{"formula": "InGaSeTe", "sg": "Ima2", "case": "-3.6% biaxial strain in the (001) plane", "xc": "hybrid DFT (HSE06)", "calculated energy gap [eV]": 0.6}
{"formula": "tetragonal MgCoPb2O4", "sg": "P4/mmm", "xc": "rVV10", "density of states N(E) averaged over approximately E_F ± 0.2 eV [states/eV per atom]": 0.405, "spin polarization near E_F [%]": -21.32, "maximum local spin moment [μ_B]": 0.616}